DFT results

compound  symmetry  system  functional  mean initial-state E_B(O 1s) [eV]  site-to-site spread (max − min) of O 1s binding energies in the initial-state approximation [eV]
monoclinic WO3  #14  element: O  r²SCAN, initial state alone  527.03  0.20